Relaxed structures from a DFT study of interstitial O near the interface of Hf0.5Zr0.5O2/SiO2 on Si(001)

They can include metastable forms and reference structures, such as a clean host or a free molecule. Learned potentials proposed many of the starting structures, and made any amorphous part.

A periodic cell (H8Hf34O261Si244Zr32), relaxed in HSE06:
579
Lattice="10.8885 10.8885 0 -10.8885 10.8885 0 1.0861 -0.355 38.0228" pbc="T T T"
O -2.583 8.123 0.205
O -8.038 13.619 0.158
O 2.848 13.639 0.152
O -2.566 19.007 0.216
Si -1.439 9.275 0.258
Si -6.863 14.744 0.293
Si 4.029 14.758 0.283
Si -1.424 20.161 0.269
Si 1.592 1.732 0.422
Si 2.002 7.062 0.377
Si -6.79 9.406 0.435
Si 4.106 9.4 0.431
Si 1.595 12.632 0.415
Si 2.006 17.956 0.378
Si -3.704 6.984 0.487
Si -3.683 17.867 0.503
Si -1.712 3.576 0.62
Si -3.387 12.695 0.583
Si 7.504 12.687 0.582
Si -1.714 14.472 0.622
Si 0.231 8.159 1.535
Si -8.064 10.955 1.635
Si 2.826 10.961 1.613
Si 0.243 19.045 1.556
Si 3.019 5.467 1.72
Si -5.262 8.206 1.75
Si 5.635 8.201 1.749
Si -2.413 10.914 1.717
Si 8.482 10.908 1.722
Si -5.221 13.679 1.668
Si 5.67 13.688 1.652
Si 3.025 16.364 1.72
Si -2.605 5.39 1.78
Si -2.578 16.283 1.812
Si 0.1 2.765 1.86
Si 0.099 13.661 1.855
Si -1.14 6.806 2.96
Si -9.36 9.541 3.009
Si -3.866 9.586 3.048
Si 1.513 9.557 2.978
Si -6.622 12.281 2.99
Si 4.266 12.295 2.962
Si -1.102 17.692 3.005
Si 1.556 4.164 3.072
Si -6.547 6.81 3.131
Si 4.334 6.811 3.124
Si 7.033 9.575 3.054
Si 1.556 15.062 3.066
Si -1.103 1.295 3.198
Si -3.966 4.113 3.162
Si -1.113 12.195 3.192
Si -3.969 15.007 3.165
Si -2.538 2.711 4.442
Si 0.155 5.494 4.387
Si -7.974 8.198 4.394
Si -2.497 8.175 4.361
Si 2.892 8.214 4.357
Si -5.263 10.93 4.393
Si 5.628 10.952 4.356
Si -7.956 13.644 4.395
Si -2.546 13.609 4.443
Si 2.926 13.646 4.372
Si 0.213 16.387 4.447
Si -2.484 19.055 4.385
Si -5.246 5.475 4.538
Si 5.636 5.481 4.538
Si -10.629 10.843 4.506
Si 0.249 10.85 4.492
Si 1.471 6.885 5.688
Si 4.263 9.6 5.708
Si -1.152 4.094 5.777
Si 4.245 4.115 5.819
Si -3.83 6.841 5.804
Si 7.046 6.84 5.816
Si -1.177 9.518 5.784
Si -6.599 9.55 5.769
Si -9.275 12.266 5.798
Si -3.922 12.277 5.791
Si 1.597 12.284 5.776
Si 6.984 12.252 5.784
Si -1.162 14.995 5.778
Si 4.254 14.976 5.804
Si 1.573 17.737 5.787
Si -1.147 20.387 5.805
Si 2.789 5.523 7.015
Si 0.232 2.739 7.146
Si -5.222 8.195 7.144
Si 0.177 8.181 7.149
Si 5.645 8.27 7.069
Si -2.537 10.903 7.117
Si 2.941 10.935 7.145
Si 8.37 10.886 7.125
Si 0.21 13.629 7.136
Si 5.642 13.622 7.14
Si 2.916 16.364 7.142
Si -2.493 5.453 7.164
Si -7.927 10.913 7.172
Si -5.253 13.643 7.171
Si -2.496 16.342 7.186
Si 0.215 19.05 7.175
Si 4.053 7.027 8.262
Si -1.157 1.363 8.481
Si -3.879 4.082 8.499
Si 1.589 4.139 8.494
Si -6.585 6.81 8.497
Si -1.14 6.81 8.536
Si -9.306 9.53 8.508
Si -3.852 9.548 8.51
Si 7.025 9.543 8.505
Si 1.518 9.589 8.47
Si -1.152 12.237 8.479
Si -6.56 12.267 8.542
Si 4.318 12.27 8.52
Si -3.787 14.887 8.535
Si 1.568 15.003 8.496
Si -1.13 17.693 8.547
O 4.78 5.942 9.209
Si 2.876 8.279 9.83
Si 0.16 10.881 9.841
Si 11.075 10.871 9.841
Si 2.961 13.669 9.841
Si 2.994 2.8 9.86
Si -5.23 5.444 9.865
Si 0.222 5.446 9.884
Si -7.925 8.18 9.868
Si -2.512 8.175 9.886
Si 8.375 8.165 9.886
Si -5.18 10.907 9.887
Si 5.701 10.917 9.868
Si -2.474 13.538 9.897
Si 8.362 13.597 9.857
Si 0.224 16.327 9.899
Si -5.006 16.079 10.115
Si 1.589 1.385 11.081
Si 1.585 12.252 11.081
Si -1.185 4.083 11.198
Si -3.889 6.81 11.226
Si 1.624 6.811 11.199
Si -6.519 9.527 11.212
Si 4.371 9.523 11.184
Si -1.164 14.956 11.224
Si 1.601 17.704 11.23
Si 7.085 6.789 11.306
Si -1.158 9.517 11.277
Si 9.718 9.532 11.268
Si -3.831 12.21 11.323
Si 7.041 12.244 11.286
Si 4.331 14.986 11.272
Si 4.386 3.97 11.418
Si 0.193 2.651 12.438
Si -7.896 10.971 12.421
Si 2.994 10.957 12.409
Si 0.209 13.523 12.455
Si -2.534 5.457 12.577
Si 3.012 5.501 12.602
Si 0.257 8.148 12.58
Si -5.195 8.169 12.646
Si 5.698 8.16 12.632
Si 2.984 16.393 12.61
Si 0.236 19.056 12.592
Si -2.528 10.817 12.726
Si 8.343 10.844 12.697
Si 5.693 13.612 12.661
Si -2.471 16.324 12.652
Si -5.156 13.516 12.783
Si 1.56 4.039 13.706
Si 1.692 9.589 13.75
Si 1.564 14.918 13.721
Si -9.2 9.599 13.755
Si -1.135 6.804 13.931
Si -1.078 12.197 13.945
Si 4.302 12.191 13.934
Si 9.8 12.202 13.928
Si -6.589 12.137 14.008
Si 7.03 15.002 14.028
Si -1.094 17.694 13.989
Si -6.622 6.903 14.059
Si 4.275 6.911 14.059
Si 7.021 9.468 14.148
Si -3.834 14.989 14.08
Si -3.87 9.453 14.174
Si 2.636 2.509 15.081
Si 0.067 5.167 15.066
Si 2.65 13.394 15.081
Si 0.106 16.051 15.112
Si 0.574 0.18 15.17
Si -2.147 2.958 15.193
Si -7.605 8.743 15.237
Si 3.304 8.769 15.229
Si 5.123 10.393 15.237
Si 0.589 11.059 15.171
Si -2.115 13.844 15.229
Si -5.015 5.753 15.325
Si 5.877 5.761 15.333
Si -5.777 10.338 15.289
Si -2.625 7.825 15.475
Si 8.265 7.841 15.481
O 1.555 1.406 15.61
O 1.592 12.268 15.606
O -1.027 4.071 15.665
O -0.99 14.951 15.703
O -3.798 6.739 15.779
O 7.086 6.761 15.775
H 0.846 5.792 16.156
H 0.911 16.646 16.199
O 3.054 3.327 16.42
O 3.06 14.204 16.427
O 8.186 13.089 16.529
O 0.348 10.243 16.573
H 5.405 10.824 16.635
O -2.666 13.071 16.559
O 0.337 21.137 16.572
O 5.133 5.418 16.741
O 2.524 8.656 16.7
H -5.493 10.743 16.694
O 5.136 16.285 16.733
O 2.494 19.522 16.702
O -1.954 8.094 16.958
O -1.971 18.996 16.973
Si 1.318 9.363 17.549
Si 1.303 20.253 17.55
O 6.491 14.444 17.923
O -4.387 14.457 17.894
Si 2.598 3.388 17.969
O -0.832 5.929 18.003
Si -3.008 13.623 18.039
Si 7.877 13.616 18.026
Si 2.597 14.273 17.974
O -0.832 16.825 18.004
O 1.084 3.998 18.097
Si 5.33 4.653 18.14
O 1.082 14.883 18.107
Si 5.326 15.538 18.143
Si -1.076 7.517 18.205
O 0.364 8.251 18.23
Si -1.089 18.412 18.215
O 0.345 19.154 18.245
O -1.65 3.493 18.504
O -1.653 14.393 18.528
O 3.845 4.203 18.64
O -8.224 12.797 18.587
O 2.667 12.795 18.595
O 3.839 15.096 18.645
Si -0.373 4.511 18.655
O -8.897 10.267 18.703
O 1.991 10.264 18.712
Si -0.372 15.408 18.663
O -3.429 12.432 19.017
O 7.481 12.408 18.995
O -4.947 5.578 19.318
O 5.947 5.571 19.322
Si -8.818 11.653 19.542
Si 2.071 11.651 19.548
O -1.849 7.762 19.638
O -1.861 18.647 19.649
O 0.563 1.251 19.915
O 0.564 12.14 19.919
O -4.238 10.112 20.007
O 6.654 10.106 20.005
O -0.163 4.754 20.229
O -0.158 15.661 20.236
Si -3.361 11.462 20.293
Si 7.531 11.457 20.286
O -1.769 11.158 20.474
O 9.121 11.151 20.484
Si -4.512 5.222 20.838
Si -4.511 16.108 20.843
O -7.952 11.498 20.89
O 2.936 11.495 20.896
Si -0.5 1.034 21.086
O -3.065 4.582 21.122
Si -0.503 11.925 21.086
O -3.063 15.47 21.129
Si -1.675 8.013 21.235
Si -1.679 18.902 21.244
Hf -4.889 8.827 21.334
Hf 6 8.825 21.334
O -4.528 6.697 21.529
O 6.36 6.695 21.532
O -5.603 15.075 21.485
O 5.285 15.078 21.482
O -0.501 8.969 21.608
O -0.504 19.857 21.613
O 3.264 5.785 21.722
O -3.811 12.121 21.686
O 7.072 12.124 21.673
O 3.262 16.674 21.722
Zr -1.161 4.488 21.844
Zr -1.159 15.379 21.847
O -0.851 2.425 21.914
O -6.734 8.262 21.938
O 4.154 8.262 21.942
O -0.852 13.316 21.914
O -3.021 8.593 22.043
O -1.55 6.613 22.098
O 7.864 8.593 22.052
O -1.552 17.503 22.107
O 2.859 3.175 22.211
Si 3.896 4.393 22.247
O 1.563 7.713 22.201
O 2.86 14.063 22.213
Si 3.897 15.282 22.246
O 1.563 18.603 22.201
O 0.148 0.298 22.378
Si 3.028 7.211 22.428
O 0.139 11.185 22.38
Si 3.028 18.1 22.427
O -5.457 10.28 22.626
O 5.431 10.28 22.623
Hf -7.749 11.956 22.803
Hf 3.14 11.956 22.807
O 0.398 4.809 23.189
Zr 0.698 9.249 23.16
O 0.398 15.699 23.192
Zr 0.699 20.137 23.162
O -8.295 9.994 23.316
O 2.591 9.992 23.316
Zr -3.298 6.66 23.365
Zr -3.3 17.548 23.371
Hf -4.303 11.766 23.577
Hf 6.587 11.767 23.569
O -6.001 12.835 23.611
O 4.89 12.837 23.609
O 1.592 1.845 23.763
O 1.59 12.733 23.762
O 3.847 4.617 23.902
O -4.417 5.043 23.873
O 3.848 15.507 23.902
O -4.419 15.93 23.875
Hf -0.449 1.572 23.982
O -2.03 4.898 23.975
Hf -0.451 12.461 23.983
O -2.476 12.894 24.045
O 8.413 12.893 24.039
O -2.03 15.786 23.98
O 3.349 7.226 24.098
O -5.005 7.633 24.099
O 5.882 7.632 24.103
O 3.351 18.116 24.097
Hf 1.849 3.85 24.225
Zr -6.445 9.223 24.175
Zr 4.444 9.222 24.173
Hf 1.85 14.739 24.225
O 0.584 7.852 24.719
O 0.585 18.741 24.721
Zr -0.459 6.046 24.783
O -2.163 7.467 24.833
O -0.257 10.66 24.796
O 10.632 10.66 24.795
Zr -0.459 16.935 24.786
O -2.163 18.356 24.837
O -4.648 10.183 24.947
O 6.24 10.185 24.943
Hf 5.041 5.947 25.044
Hf 5.043 16.837 25.042
O -7.177 11.234 25.127
O 3.711 11.236 25.122
Zr -3.378 14.53 25.075
Zr 7.511 14.53 25.072
O 0.115 3.087 25.308
O 0.116 13.976 25.31
O 1.388 5.501 25.501
O 1.389 16.39 25.503
O -4.314 12.599 25.572
O 6.576 12.6 25.567
Zr -6.351 13.106 25.771
Zr 4.54 13.107 25.768
O 2.708 13.918 25.95
O 2.706 3.031 25.951
O -5.302 14.933 25.986
O 5.589 14.933 25.983
Hf 2.151 7.338 26.069
O -7.185 8.79 26.083
O 3.702 8.792 26.081
Hf 2.152 18.226 26.07
O -4.184 6.292 26.38
O 6.704 6.29 26.381
O 3.761 6.063 26.571
O -2.263 9.771 26.587
O 8.626 9.77 26.586
O 3.763 16.951 26.57
O -1.099 6.017 26.66
O -1.098 16.905 26.663
Hf -2.583 7.598 26.841
Hf 8.306 7.597 26.844
Hf -0.354 10.461 26.842
Hf 10.536 10.46 26.842
Zr -4.058 10.655 26.818
Zr 6.832 10.655 26.813
O 1.465 0.797 26.925
O 1.271 9.14 26.934
O 1.464 11.686 26.925
O 1.272 20.028 26.936
O -2.9 3.768 26.97
Zr -7.863 10.489 26.972
Zr 3.025 10.491 26.97
O -2.901 14.656 26.974
O -0.947 1.486 27.122
O -0.948 12.376 27.124
Hf 0.93 2.735 27.213
Hf 0.929 13.624 27.214
O -6.179 11.802 27.401
O 4.71 11.801 27.396
O -4.363 8.821 27.627
O 6.526 8.821 27.627
Zr -4.389 4.943 27.95
Zr -4.389 15.831 27.953
O 1.898 6.893 28.11
O -0.924 7.934 28.104
O 1.9 17.782 28.111
O -0.924 18.823 28.107
O -3.615 12.049 28.238
O 7.273 12.049 28.233
O -0.499 3.938 28.264
O -0.498 14.827 28.266
O 2.246 3.78 28.392
O 2.246 14.669 28.391
Hf -2.013 13.414 28.459
Hf 8.875 13.413 28.456
O -5.976 14.571 28.517
O 4.912 14.57 28.513
Zr 3.355 5.489 28.561
O -2.863 6.189 28.605
Zr 3.357 16.377 28.561
O -2.863 17.078 28.607
Hf -0.93 5.88 28.82
Hf -0.931 16.768 28.823
O -5.682 6.419 28.915
O 5.205 6.42 28.916
O -0.274 10.346 28.933
O 10.615 10.346 28.932
O -8.119 9.721 28.954
O 2.771 9.721 28.951
Zr 0.821 8.53 29.052
Zr 0.821 19.418 29.054
Zr -5.283 12.793 29.267
Zr 5.605 12.791 29.263
O 0.912 1.881 29.439
O 0.912 12.77 29.437
Hf -5.112 8.349 29.461
Hf 5.777 8.349 29.461
O -3.593 14.369 29.481
O 7.295 14.367 29.477
O -5.483 10.48 29.701
O 5.405 10.48 29.7
O -7.151 12.406 29.964
O 3.737 12.405 29.96
O 0.18 6.949 30.193
O 0.181 17.837 30.195
Hf 2.354 2.974 30.281
O -1.636 12.774 30.344
O 9.251 12.773 30.34
Hf 2.354 13.863 30.28
O 2.899 5.106 30.447
O 2.901 15.994 30.446
O -3.507 8.231 30.457
O 7.38 8.228 30.459
Hf -7.275 10.378 30.591
Hf 3.613 10.377 30.589
Zr -0.006 11.389 30.658
Zr 10.882 11.388 30.658
O -1.339 4.67 30.826
O -1.339 15.561 30.825
O -6.464 8.494 30.974
O 4.425 8.495 30.975
O 0.895 9.373 30.965
O 0.892 20.261 30.968
O -5.044 13.409 31.33
O 5.845 13.405 31.325
Zr 7.919 14.15 31.481
Zr -2.969 14.151 31.487
O 1.969 0.866 31.678
O 1.058 3.699 31.733
O 1.969 11.755 31.677
O 1.058 14.589 31.731
Si -0.305 4.512 32.045
Si -3.169 8.433 32.019
Si 7.719 8.432 32.021
Si -0.305 15.402 32.043
O 3.504 3.39 32.145
O 3.504 14.277 32.143
O -3.81 4.959 32.158
Hf 0.278 7.876 32.22
O -3.804 15.847 32.175
Hf 0.277 18.765 32.225
O 2.407 7.226 32.337
O -1.71 7.874 32.276
O 2.406 18.115 32.338
O -1.71 18.763 32.279
O -3.413 9.978 32.398
O 7.475 9.979 32.395
O -1.004 11.021 32.372
O 9.884 11.023 32.373
Zr 2.517 5.197 32.551
Si -6.059 13.502 32.601
Si 4.83 13.5 32.597
Zr 2.518 16.085 32.55
O 0.347 5.828 32.698
O -3.076 12.618 32.717
O 7.812 12.62 32.716
O 0.348 16.716 32.7
O -4.369 7.62 32.846
O -7.665 9.857 32.771
O 3.222 9.857 32.77
O 6.521 7.621 32.852
O 4.75 5.98 33.047
Hf -6.82 7.973 33.034
Hf 4.068 7.973 33.034
Si -2.475 11.159 33.016
Si 8.412 11.16 33.015
O -6.624 12.023 32.98
O 4.266 12.021 32.976
O 4.748 16.867 33.039
Si -8.133 11.379 33.071
Si 2.756 11.379 33.069
O -1.103 3.613 33.169
Si -4.496 5.97 33.179
Si 6.395 5.973 33.191
O -1.104 14.5 33.164
O -5.461 14.219 33.938
O 5.431 14.217 33.931
O 0.303 8.73 34.011
O 0.302 19.617 34.017
O 1.932 0.796 34.39
O 1.932 11.687 34.387
O 2.444 5.249 34.505
O 2.449 16.135 34.505
O -3.684 5.857 34.586
O -2.63 10.978 34.636
O 8.254 10.978 34.635
O -3.687 16.754 34.603
Si -0.891 3.453 34.825
Si -0.892 14.343 34.82
O 3.425 7.66 34.896
O 3.428 18.545 34.896
O 0.631 2.895 35.173
O 0.631 13.786 35.168
O -1.617 7.473 35.327
O -2.082 13.409 35.342
O 8.808 13.406 35.345
O -1.616 18.364 35.342
O 3.488 2.546 35.423
O -1.251 4.92 35.388
Si -0.13 8.159 35.445
O 3.49 13.437 35.417
O -1.248 15.811 35.38
Si 1.962 1.957 35.531
Si 2.456 6.503 35.526
Si 1.963 12.851 35.526
Si -5.777 13.698 35.465
Si 5.113 13.702 35.46
Si 2.46 17.389 35.527
Si -0.126 19.046 35.453
Si -2.396 6.075 35.56
Si -3.071 12.155 35.65
O -4.681 12.483 35.605
O 6.208 12.487 35.609
Si -2.392 16.963 35.571
Si 7.817 12.153 35.652
O 0.95 7.02 35.821
O 0.953 17.903 35.82
O -0.095 9.241 36.686
O -5.455 14.698 36.713
O 5.433 14.709 36.702
O -0.079 20.124 36.697
O 1.879 1.262 36.992
O 2.883 5.931 36.986
O -3.036 6.028 37.049
O 1.878 12.16 36.988
O 2.885 16.821 36.989
O -3.013 16.901 37.068
H 5.837 9.61 37.239
O -2.737 11.707 37.154
O 8.155 11.698 37.153
H -0.144 3.634 37.311
H -5.056 9.627 37.25
H -0.156 14.541 37.312
O -6.792 7.926 37.981
O 4.104 7.915 37.989
